Simulation summary

triclinic Pt2Zn13 [P-1] was studied in r2SCAN, where its formation energy equals -0.21 eV/atom.
Within r2SCAN, orthorhombic Ag2Au [Immm] is found to have a formation energy of -0.07 eV/atom.
orthorhombic Sc5CoBi2 [Pbam] was studied in r2SCAN, where its formation energy equals -0.54 eV/atom.
monoclinic Ca2CeHfAs4 [P2/m] was studied in r2SCAN, where its formation energy equals -1.42 eV/atom.
Within r2SCAN, cubic Ho3Ni6Si2 [Im-3m] is found to have a formation energy of -0.68 eV/atom.
Within r2SCAN+rVV10, rhombohedral SrCaBiI [R-3m] is found to have a formation energy of -1.39 eV/atom.
orthorhombic CePt3Al5 [Pnma] was studied in r2SCAN, where its formation energy equals -1.10 eV/atom.
Within r2SCAN+rVV10, monoclinic C9H10O4 [P21] is found to have a formation energy of -0.39 eV/atom.
monoclinic Ba3Ir2Zn [P21/c] was studied in r2SCAN, where its formation energy equals -0.28 eV/atom.
triclinic AgPdTe3 [P-1] was studied in r2SCAN+rVV10, where its formation energy equals -0.18 eV/atom.
cuspidine-type Sr4Si2O7F2 was studied in r2SCAN, where its formation energy equals -3.48 eV/atom.
orthorhombic ordered Sr0.5Ca0.5Ni5 [Pmmm] was studied in r2SCAN, where its formation energy equals -0.03 eV/atom.
Within r2SCAN, hexagonal MoNiAs [P-62m] is found to have a formation energy of -0.20 eV/atom.
Within r2SCAN, orthorhombic Mg14FeGa [Amm2] is found to have a formation energy of 0.06 eV/atom.
Tl2HgPtBr6 [Fm-3m] was studied in r2SCAN+rVV10, where its formation energy equals -0.57 eV/atom.
Within r2SCAN, hexagonal BaPdPtAu3 [P-6m2] is found to have a formation energy of -0.52 eV/atom.
Within r2SCAN+rVV10, monoclinic Y2Te3 [C2/m] is found to have a formation energy of -1.68 eV/atom.
monoclinic C18H18S4 [P21/c] was studied in r2SCAN+rVV10, where its formation energy equals -0.01 eV/atom.
Within r2SCAN, orthorhombic Tb2Co2Al [Immm] is found to have a formation energy of -0.29 eV/atom.
Within r2SCAN, monoclinic Pd5Si [C2/m] is found to have a formation energy of -0.41 eV/atom.
tetragonal Ta5Mo [P4/mmm] was studied in r2SCAN, where its formation energy equals -0.07 eV/atom.
orthorhombic ZrIrPdCu [Pmmm] was studied in r2SCAN, where its formation energy equals -0.62 eV/atom.
Within r2SCAN, tetragonal Ba2Ag3Ga5 [P-4m2] is found to have a formation energy of -0.36 eV/atom.
Within r2SCAN+rVV10, monoclinic Cs3Cu3Ta2S8 [C2] is found to have a formation energy of -1.17 eV/atom.
Within r2SCAN, monoclinic Ca2PtAu [P21/m] is found to have a formation energy of -0.93 eV/atom.
triclinic C20H17F5N2O2 [P1] was studied in r2SCAN+rVV10, where its formation energy equals -0.31 eV/atom.
Within r2SCAN+U+rVV10, monoclinic Cr(SO4)2 [C2/m] is found to have a formation energy of -1.47 eV/atom.
Within r2SCAN+U, quadruple perovskite TmCu3Fe4O12 is found to have a formation energy of -1.56 eV/atom.
hexagonal CaPt4In6 [P-6m2] was studied in r2SCAN, where its formation energy equals -0.67 eV/atom.
Within r2SCAN, orthorhombic Sc3Pd4Al4 [Immm] is found to have a formation energy of -0.81 eV/atom.
orthorhombic CaPd6In5 [Cmmm] was studied in r2SCAN, where its formation energy equals -0.62 eV/atom.
Within r2SCAN+rVV10, orthorhombic CsK2HgCl5 [Immm] is found to have a formation energy of -1.82 eV/atom.